First-principles data

Au₄Ag₅In(100) (C2/m), thickness t = 21.7 Å by WC (remark: doubtful) -> mean density of states in a window of roughly ±0.2 eV centred on E_F 0.251 states/eV per atom
SrAg₂Al₂(110) (P4/nmm), thickness t = 6.6 Å by HSE06 (remark: doubtful) -> mean density of states in a window of roughly ±0.2 eV centred on E_F 0.391 states/eV per atom
Sc2FeIn (P4/mmm), (110) surface, 4.5 Å film by r2SCAN -> mean density of states in a window of roughly ±0.2 eV centred on E_F 0.869 states/eV per atom
MoAlSb (I4mm) by r2SCAN -> mean density of states in a window of roughly ±0.2 eV centred on E_F 0.090 states/eV per atom